Simulation summary

At the r2SCAN level, the I2-type BSF on (0001) in aluminium nitride (#186) (stretched by 3% perpendicular to the plane, with the work term for that constant stress included) shows an expansion normal to the fault of 0.045 Å and a step in an electron's potential energy across the fault (going towards the cation face) of -0.415 eV.
According to PBEsol, Sr and Si co-doped wurtzite GaN (8.33% and 8.33% of cation sites, respectively) (unstressed single-domain crystal, disorder represented by a single Ga₄₀Sr₄Si₄N₄₈ quasirandom cell) (remark: the same calculation in r2SCAN+rVV10 missed its lab check) has a piezoelectric constant d33 of 4.3 pm/V, a piezoelectric constant d31 of -1.9 pm/V, a piezoelectric constant d15 of -4.4 pm/V and a piezoelectric constant d33,f of a clamped film (along c) of 3.14 pm/V.
According to r2SCAN on r2SCAN+rVV10 geometries, one He atom in methyl-terminated OSG (SiCOH) with Me/Si = 1.0 (Si₂₂C₂₂O₃₃H₆₆ cell) (energetically preferred site in one glass model, centered 2.59 Å from the nearest atom of the unperturbed network, closest approach He–H at 2.63 Å) (remark: not checked against measurements; the glass is a bond-switching model) has a solution energy (from the free gas, negative if bound) of 0.02 eV.
At the r2SCAN-D4//ωB97X-D3(BJ) level, the gas-phase dissociation n-C4H10 → nBu + H (parent molecule: butane) (remark: not checked against measurements) shows a bond dissociation energy at 0 K of 4.06 eV.
At the r2SCAN level, an In atom (bonded to 5 O; 3.08 Å from the defect) at an O vacancy (charge +2; the missing O was bonded to 3 In; nearest metals In at 1.7 Å, In at 2.3 Å, In at 2.4 Å, In at 3.1 Å and In at 3.3 Å) in amorphous In-Ga-Zn oxide (In:Ga:Zn = 10:1:1) (remark: not checked against measurements; a learned potential made the glass; includes a lasting rearrangement of the glass; without the cell's charged background, about 0.2 eV higher per unit of positive charge; with the core hole its sign may differ) shows an initial-state In 1s binding-energy shift (relative to its element's mean in the defect-free film) of 0.32 eV and an initial-state In 1s binding-energy shift (relative to the same atom without the defect) of 0.28 eV.
According to HSE06, an interstitial H2 molecule in amorphous In-Ga-Zn oxide (In:Ga:Zn = 2:2:1) (Fermi level at the conduction band minimum, against H2 gas) (remark: a learned potential made the glass; not checked against measurements) has a standard deviation over sites beside voids of the formation energy (charge 0, where H2 stays whole) of 0.13 eV.
According to r2SCAN, Ti at the Cu(111)/N-terminated wurtzite AlN(0001̄) coincidence interface (solute coverage 1 atom per 0.72 nm², 13:9 coincidence cell, 13.9° rotation, AlN strained -2.2% and -2.2%) (remark: this method missed its lab check; an idealized interface, with no sites tried inside the AlN; the fracture surfaces are metastable; the conductor would break within itself first) has a Rice-Wang change in the work of separation per solute atom (negative if embrittling) (solute on the Cu fracture surface) of 1.62 eV and a change in the work of separation per area (solute on the Cu fracture surface) of 0.36 J/m².
At the ωB97M-V//r2SCAN+rVV10 level, the reaction GeH4(g) + Cl* → H* + GeH3Cl(g) (exchange with a surface group; the two bonds swap partners) at a surface Si atom on strained Si(001)-2x1:Cl (−1.5% in-plane, negative for compression) (slab model with a 2.29 nm² lateral cell) (remark: not checked against measurements; includes a rearrangement after desorption) shows a desorption energy of the gaseous product of 0.05 eV.
At the PBE0-D3(BJ)/SMD//B3LYP-D4 level, the attack of H₂SO₄(aq) that breaks the Si–N bond of SiF₃-N(SiH₃)₂ (a cluster representing silicon nitride) (3 extra explicit H2O, [preassociated etchant] = 1 M, associative mechanism) (remark: this method missed its lab check; in ωB97M-V/SMD it lies below a neighboring minimum, so is no barrier from that side) shows a Gibbs energy of the third transition state relative to the separated reactants (H transfer, 25 °C) of 37.9 kJ/mol.
According to r2SCAN, an O atom (bonded to 2 Ga and 1 Zn; to 1 In, 2 Ga and 1 Zn without the defect; 3.90 Å from the defect) at interstitial H (charge -1; as a hydroxyl; nearest metals Ga at 2.3 Å, In at 2.5 Å, Ga at 2.6 Å, In at 2.8 Å and Ga at 2.9 Å) in amorphous In-Ga-Zn-O (In:Ga:Zn = 1:2:1) (remark: such values missed their lab check; a learned potential made the glass; it may ionize in a larger cell; metals trap two of the electrons, and in HSE06 such forms are almost never as stable as charge +1; includes a lasting rearrangement of the glass) has a quadrupole coupling C_Q of ¹⁷O of -3.58 MHz and a field-gradient asymmetry η of 0.69.
At the PBEsol + Boltzmann transport with a constant mean free path level, ZrTe (P-6m2) (r2SCAN structure) (remark: the same calculation in r2SCAN missed its lab check; its Fermi surface is small, so slight doping could change this greatly) shows an apparent carrier density from the size of the mean Hall coefficient at 295 K of 0.0422 ×10²² cm⁻³ and a Hall mobility at 295 K per nm of mean free path of 8.85 cm²/(V s).
According to RPBE//r2SCAN+rVV10, the reaction O-H* + O-Sn(NMe2)3* → (O)2Sn(NMe2)2* + HNMe2 (later ligand exchange; following O-H* + Sn(NMe2)4 → O-Sn(NMe2)3* + HNMe2; the grafted Sn is bonded to one O and one OH of the surface) on hydroxylated wurtzite ZnO(0001) with 5.6 bridging OH/nm² (slab model with a 1.08 nm² lateral cell) (remark: not checked against measurements; the polar slab has an unscreened field) has a reaction energy (to the separated products) of -0.95 eV, a reaction energy (to the adsorbed products, before desorption) of -0.78 eV and a desorption energy of the gaseous product of -0.17 eV.
At the DD-r2SCAN level, a Hf atom occupying an Al lattice site (HfAl) in sapphire (aluminum(III) oxide) (most stable configuration of each charge state) (remark: not checked against measurements) shows a transition level above valence band (0/-1) of 8.95 eV, a pressure coefficient of the transition level's height above the valence band (0/-1) of 34 meV/GPa and a pressure coefficient of the transition level's depth below the conduction band (0/-1) of 16 meV/GPa.
At the LAK on r2SCAN geometries level, a Zn atom (bonded to 3 O; to 4 O without the defect; 2.45 Å from the defect) at an O vacancy (charge 0; the missing O was bonded to 2 Ga and 3 Zn; nearest metals Zn at 1.7 Å, Ga at 1.7 Å, Ga at 2.3 Å, Zn at 2.4 Å and Zn at 2.5 Å) in amorphous InGaZnO4 of low density (5.53 g/cm³) (remark: such values missed their lab check; a learned potential made the glass) shows a quadrupole coupling C_Q of ⁶⁷Zn of -48.7 MHz.
According to r2SCAN, ZnO (P63mc) with Y on 2.78% of the Zn sites (1.2×10²¹ cm⁻³) (periodic array of neutral dopants, at the undoped r2SCAN lattice) (remark: not checked against measurements) has a mean linear lattice strain if the cell were freed of 0.509 %, a lattice strain along c if the cell were freed of 0.258 %, a lattice strain perpendicular to c if the cell were freed of 0.634 %, a linear lattice strain per dopant density of 4.33 Å³ and a calculated change in the band gap from the dopants' lattice strain alone of -0.018 eV.
At the ωB97M-V//ωB97X-D3(BJ) level, the gas-phase dissociative ionization e⁻ + IrCp(NH3) → IrCp + NH3⁺ + 2 e⁻ (remark: not checked against measurements) shows a thermochemical threshold energy at 0 K of 11.70 eV.